According to PET-OMat-S (machine-learned potential), GeHfSi [C2/c, monoclinic] has a shear modulus (Hill average) of 83.67 GPa and a Young's modulus (Hill average) of 205.0 GPa.
At the GFN1-xTB (tight binding) level, NbMo3S7Se [P3m1] (-1% biaxial strain in the (0001) plane) (remark: doubtful: it relaxed to a cell whose proportions differ from the given one's by over 8%) shows a density of states within about 0.4 eV of the Fermi level of 0.255 states/eV per atom, an energy relative to the unstrained cell of 1.750 meV/atom and a mean in-plane stress, positive in tension of -1.767 GPa.
At the WC level, BiO<sub>3</sub>Ru [R3c, rhombohedral] (-0.75% uniaxial strain along [0001]) shows a density of states within about 0.2 eV of the Fermi level of 0.682 states/eV per atom.
Experimentally, O2Ti (phase not stated) has a band gap of 3.03 eV (0 K, direct). At the HSE06 level, fluorite O<sub>2</sub>Ti shows a theoretical band gap of 2.53 eV.